DFT results

* monoclinic La10N2Na8S17 (#8): DFT-r2SCAN net spin moment 0.00 Bohr magnetons per atom
* orthorhombic La2O4Sr (#63): DFT-r2SCAN net spin moment 0.00 Bohr magnetons per atom
* tetragonal BiISr2 (#141): r²SCAN+rVV10 net spin moment 0.00 Bohr magnetons per atom
* monoclinic C14LiO9Ta5Ti16 (#8): DFT-r2SCAN net spin moment 0.00 Bohr magnetons per atom
* tetragonal Ge2P4Si (#121): LAK net spin moment 0.00 Bohr magnetons per atom
* trigonal Co3Cu8Ni (#156): DFT-r2SCAN (remark: the magnetic order is undecided) net spin moment 0.51 Bohr magnetons per atom
* trigonal K2Mg5O30Sb6Sr2TeTi2 (#143): r²SCAN+rVV10 net spin moment 0.00 Bohr magnetons per atom
* orthorhombic BBa2Ge2N (#44): r²SCAN+rVV10 net spin moment 0.00 Bohr magnetons per atom
* ZnNb4S8 (P63/mmc): DFT-r2SCAN net spin moment 0.00 Bohr magnetons per atom
* LiWO3 (P21/c): r²SCAN+rVV10 net spin moment 0.00 Bohr magnetons per atom
* Ga6SnIO13F3 (Cm): optB86b-vdW net spin moment 0.00 Bohr magnetons per atom
* cubic lanthanum stannate (La2Sn2O7) (#227): DFT-r2SCAN net spin moment 0.00 Bohr magnetons per atom